Hf2Zr2Se5Te3 [P3m1], neutral Hf-on-Zr antisite (site 1 of 2), 36-atom cell by r2SCAN+D3(BJ) → DOS within ~0.4 eV of EF 0.184 states/eV per atom
In6Bi2SbSe3 [C2/m, no. 12] by PBEsol → average bond length from Sb to its 6 closest atoms 2.956 Å, average bond length from Bi to its 6 closest atoms 3.010 Å
BaScAu [P4/nmm, no. 129], (100) surface, 12.0 Å film by HSE03+SOC → calculated bandgap energy 0.0 eV
Pt3Ni [P-6m2] by PBEsol+DMFT → largest long-lived d-shell local moment in the paramagnetic state 0.565 μB, instantaneous d-shell moment (maximum over sites) 1.066 μB